Simulation summary

pristine β-Ga<sub>2</sub>O<sub>3</sub>(010), etch step (*F)(*O)2(*OH)GaF2 → the surface without it + GaF3(g) (GaF3 leaving; once the site has reacted with 3 HF), lateral cell size: 1.37 nm² by RPBE//r2SCAN+rVV10 (remark: not checked against measurements; other bonds change too; the surface is metastable, as it has a lower form) => net energy change of the reaction ending in isolated products 1.74 eV, E<sub>des</sub> of the gaseous product 1.67 eV
the reaction Al(CH3)Cl2* → Al(CH3)Cl* + Cl* on Rh(100) by optB88-vdW//rev-vdW-DF2 (remark: this method puts whole depositions too far uphill) => energy of reaction with all species adsorbed separately -0.32 eV
hydroxylated monoclinic HfO2(-111), with 2.3 terminal OH and 2.3 bridging OH per nm², reaction O-H* + WF6 → O-WF5* + HF (first ligand exchange), 1.31 nm² cell by rev-vdW-DF2//r2SCAN+rVV10 (remark: not checked against measurements; a surface atom is also pulled from its site; other bonds change too) => energy of reaction between isolated reactants and isolated products -1.65 eV
loss of one I atom from adsorbed SiHI<sub>2</sub> to the Co/Si-terminated CoSi<sub>2</sub>(110) surface, leaving SiHI* and I* by r2SCAN+rVV10//rev-vdW-DF2 (remark: not checked against measurements) => energy of reaction with all species adsorbed separately -0.37 eV
Si<sub>3</sub>N<sub>4</sub>(0001) (beta phase) with surface concentrations of 6.0 × 10¹⁴ F/cm² and 6.0 × 10¹⁴ NH/cm², etch step (*N)SiF3 + Cl(g) → *N• + SiClF3(g) (Cl• breaking the last Si-N back bond, from the Si side; once the site has reacted with 2 HF), in-plane supercell area: 1.50 nm2 by HSE06-D3(BJ)//r2SCAN+rVV10 with a ωB97M-V cluster correction (remark: not checked against measurements; without the halogen atom's spin-orbit coupling) => E<sub>rxn</sub>, isolated reactants to isolated products 0.30 eV, energy of the adsorbed products relative to the separated reactants, before desorption -0.10 eV
reaction Zr(CH3O)(MeCp)(CH3)* → Zr(CH3O)(CH3)* + (MeCp)* on Si-terminated ZrSi2(021) (axes c < a < b) by RPBE//rev-vdW-DF2 (remark: this method puts whole depositions too far uphill) => energy of reaction with all species adsorbed separately 0.57 eV
dissociation of adsorbed Si<sub>2</sub>H<sub>6</sub> into 2 adsorbed SiH<sub>3</sub> on Ir(211) at an acac precoverage of 1.6 nm⁻², 1.82 nm² cell, acac: acetylacetonate by r2SCAN+rVV10//rev-vdW-DF2 (remark: not checked against measurements; it may split as it lands; a bond is so stretched that an adsorbate may be little more than its pieces; the layer rearranges into a higher form than its reference, and a lower one may exist; an adsorbed state may be short-lived; the layer has a lower arrangement that the search missed) => energy of reaction with all species adsorbed separately -4.37 eV
bare rutile SnO<sub>2</sub>(110) slab, etch step *Sn + *OH + HCl(g) → *Sn-Cl + H2O(g) (HCl turning OH into H2O; once the site has reacted with 1 HCl), lateral cell size: 1.29 nm² by RPBE//r2SCAN+rVV10 (remark: not checked against measurements; sensitive to the slab's thickness) => E(separated products) − E(separated reactants) 1.00 eV, E(separated products) − E(separated reactants) at the best site found 0.19 eV, reaction energy ΔE<sub>r</sub> (free reactants to adsorbed products, desorption excluded) -0.38 eV
elementary step HCHO* → CH<sub>2</sub>* + O* on EtCp-covered Mo(110) (2.3 EtCp nm⁻²), periodic surface cell of 1.75 square nanometres by RPBE//rev-vdW-DF2 (remark: not checked against measurements) => energy of reaction with all species adsorbed separately -1.13 eV
*NH<sub>3</sub> + *O → *NH<sub>2</sub> + *OH on the mixed Al/Ru-terminated RuAl(110) surface by RPBE//rev-vdW-DF2 (remark: not checked against measurements) => energy of reaction with all species adsorbed separately 0.47 eV
amorphous SiO2 with 4.1 OH per nm², reaction O-H* + O-WCl5* → (O)2WCl4* + HCl (later ligand exchange; following O-H* + WCl6 → O-WCl5* + HCl; the grafted W is bonded to one O of the surface), 1.45 nm² cell by HSE06-D3(BJ)//r2SCAN+rVV10 (remark: not checked against measurements; may be largely strain; one patch of a glass that a learned potential made) => ΔE to the non-interacting products (reaction energy) 0.83 eV, energy change of reaction up to the adsorbed products 0.53 eV, desorption energy of the volatile product 0.29 eV
Hf(N(CH<sub>3</sub>)<sub>2</sub>)3* → Hf(N(CH<sub>3</sub>)<sub>2</sub>)2* + N(CH<sub>3</sub>)<sub>2</sub>* on the Hf/N-terminated HfN(100) surface by r2SCAN+rVV10//rev-vdW-DF2 (remark: this method puts whole depositions too far uphill) => energy of reaction with all species adsorbed separately 0.07 eV
reaction Ru(EtCp)(dmpd)* + O* → Ru(dmpd)* + cyclo[C(CH2CH3)CHCH(O)CHCH]* on Ru(10-11), dmpd: 2,4-dimethylpentadienyl by optB88-vdW//rev-vdW-DF2 (remark: this method puts whole depositions too far uphill) => energy of reaction with all species adsorbed separately -2.18 eV
the reaction CH3C(CH2)NCHCHN* → CH2C(CH2)NCHCHN* + H* on Al-terminated NiAl(100) by rev-vdW-DF2 (remark: not checked against measurements) => energy of reaction with all species adsorbed separately -0.49 eV
adsorbed CH<sub>3</sub>CH<sub>2</sub>CH → adsorbed CH<sub>3</sub>CH<sub>2</sub>C + adsorbed H on η2-CuAl(001) with Al/Cu termination, lattice axes labelled so that b < c < a by rev-vdW-DF2 (remark: not checked against measurements) => energy of reaction with all species adsorbed separately 0.55 eV
the reaction (Cp)* → cyclo[CCHCHCHCH]* + H* on Si-terminated hexagonal MoSi2(10-11) by rev-vdW-DF2 (remark: not checked against measurements) => energy of reaction with all species adsorbed separately -0.62 eV
non-crystalline LaAlO<sub>3</sub>, reaction Al-O + HCl → Al-Cl + H-O of one molecule with one Al-O bond, at one 1.74 Å bond picked for a low transition state and for a low product, with the attacked Al bonded to 4 O, and the leaving O to 2 Al and 1 La at angles of 121° and 143° to the bond by rev-vdW-DF2 on r2SCAN+rVV10 geometries (remark: the same calculation in r2SCAN+rVV10 missed its lab check on reaction energies; a learned potential made the glass; other bonds change too; the search is unsure in glasses with a metal; the molecule splits at another bond first; the attacked bond doesn't fully break) => overall reaction energy from the free gas molecule and guest-free glass to the product (negative if downhill) -1.36 eV
loss of one H atom from adsorbed CH<sub>3</sub>C(CH)(CH<sub>2</sub>)NH<sub>2</sub> to the Pt(111) surface, leaving CH<sub>3</sub>C(C)(CH<sub>2</sub>)NH<sub>2</sub>* and H* by rev-vdW-DF2 (remark: not checked against measurements) => energy of reaction with all species adsorbed separately 0.03 eV
Ge(100)-(2×1), with one H on each dimer atom, etch step (*Ge)2(*GeH)GeBr + HBr(g) → (*Ge)(*GeH)GeBr2 + *GeH (HBr breaking the Ge-Ge back bond), 1.28 nm² cell by HSE06-D3(BJ)//r2SCAN+rVV10 (remark: not checked against measurements) => E<sub>rxn</sub> (product minus isolated reactants) 0.07 eV
unpassivated InP(110) surface, etch step *InCl + HCl(g) → *InCl-Cl + H (on 1 P), where Cl is shared with In (HCl splitting its H-Cl bond; once the site has reacted with 1 HCl), in-plane supercell area: 1.47 nm2 by ωB97M-V//r2SCAN+rVV10 (remark: not checked against measurements; the product is barely a minimum) => energy change from the separated reactants to the product -0.71 eV
loss of one I atom from adsorbed SiBr<sub>2</sub>I to the surface, forming SiBr<sub>2</sub>* and I*, on Si-terminated Mo<sub>5</sub>Si<sub>3</sub>(110) by RPBE//rev-vdW-DF2 (remark: not checked against measurements) => energy of reaction with all species adsorbed separately -1.45 eV
WSi<sub>2</sub>(112) surface reaction SiHCl<sub>3</sub>* → SiHCl<sub>2</sub>* + Cl* (tetragonal structure, Si-terminated slab, 14.5 at./nm² of preadsorbed Si), periodic surface cell of 1.24 square nanometres by rev-vdW-DF2 (remark: not checked against measurements; an adsorbed state may be short-lived; the surface itself rearranges; the search may have missed a lower arrangement of the layer) => energy of reaction with all species adsorbed separately -1.39 eV
C(111):H diamond surface, one H per top C atom, etch step (*C)3CH + F(g) → (*C)3C• + HF(g) (F• taking H), in-plane supercell area: 0.88 nm2 by r2SCAN+rVV10 (remark: not checked against measurements) => E<sub>rxn</sub>, isolated reactants to isolated products -1.61 eV, energy of the adsorbed products relative to the separated reactants, before desorption -2.10 eV, energy to desorb the gaseous product 0.49 eV
dimerized Si(100)-(2×1) with one terminal Si-Cl bond per dimer atom, etch step ClF3(g) → ClF (near the surface, with no covalent bond to it) + F (held as an anion, near the surface but with no covalent bond to it) + F (on the site's own Si), with the surface's Si-Si parted (the first reaction of ClF3 near the Si-Si dimer bond of (*Si)2(*SiCl)SiCl), lateral cell size: 1.18 nm² by r2SCAN+rVV10 (remark: not checked against measurements; the path was followed in a higher electronic state) => E<sub>rxn</sub> (product minus isolated reactants) -0.84 eV
amorphous ZnSnO3, reaction Sn-O + HF → Sn-F + H-O of one molecule with one Sn-O bond, at one 1.96 Å bond picked as typical, with the attacked Sn bonded to 5 O, and the leaving O to 1 Sn and 2 Zn at angles of 110° and 112° to the bond by r2SCAN+rVV10 (remark: this method missed its lab check on reaction energies; a learned potential made the glass; other bonds change too; the search is unsure in glasses with a metal; the molecule falls apart with no barrier; the attacked bond doesn't fully break; includes a lasting rearrangement of the glass) => overall reaction energy from the free gas molecule and guest-free glass to the product (negative if downhill) -0.83 eV
the reaction AlCpCl2* → AlCpCl* + Cl* on Al/Cu-terminated θ-CuAl2(101) by optB88-vdW//rev-vdW-DF2 (remark: this method puts whole depositions too far uphill) => energy of reaction with all species adsorbed separately 0.07 eV
surface reaction CH<sub>2</sub>CHCH_ads → CHCHCH_ads + H_ads on C54-type TiSi<sub>2</sub>(131) terminated by both Si and Ti atoms (axis convention a < b < c) by rev-vdW-DF2 (remark: not checked against measurements) => energy of reaction with all species adsorbed separately 0.11 eV
the reaction Zr(CH3CH(CH2)CH3)Br3* → ZrBr3* + CH3CH(CH2)CH3* on Al-terminated D023-ZrAl3(110) by optB88-vdW//rev-vdW-DF2 (remark: this method puts whole depositions too far uphill) => energy of reaction with all species adsorbed separately 0.30 eV
the reaction MoOBr* → MoBr* + O* on Si-terminated Mo3Si(110) precovered with 17.7 Si per nm², 1.35 nm² cell by RPBE//rev-vdW-DF2 (remark: this method puts whole depositions too far uphill; the surface itself rearranges; an adsorbed state may be short-lived; the search may have missed a lower arrangement of the layer) => energy of reaction with all species adsorbed separately -0.75 eV
Al–ligand bond cleavage on Al-terminated Ni<sub>2</sub>Al<sub>3</sub>(10-11) (Al(N(CH<sub>3</sub>)<sub>2</sub>)Cl* → AlCl* + N(CH<sub>3</sub>)<sub>2</sub>*) by rev-vdW-DF2 (remark: this method puts whole depositions too far uphill) => energy of reaction with all species adsorbed separately -0.18 eV
reaction TaH2(NH3)Cp2* → TaH2Cp2* + NH3* on N-terminated ε-TaN(10-11) by rev-vdW-DF2 (remark: this method puts whole depositions too far uphill; an adsorbate's ring lies on the surface, and has nearly left its metal) => energy of reaction with all species adsorbed separately -1.40 eV
OH-covered a-Ta<sub>2</sub>O<sub>5</sub> with 4.7 OH nm⁻², reaction O-H* + O-AlMe(OiPr)* → (O)2Al(OiPr)* + CH4 (later ligand exchange; following O-H* + AlMe2(OiPr) → O-AlMe(OiPr)* + CH4; the grafted Al is bonded to one O and one OH of the surface), 1.27 nm² simulation cell by HSE06-D3(BJ)//r2SCAN+rVV10 (remark: not checked against measurements; may be largely strain; one patch of a glass that a learned potential made) => ΔE to the non-interacting products (reaction energy) -0.35 eV, energy change of reaction up to the adsorbed products -0.57 eV, desorption energy of the volatile product 0.22 eV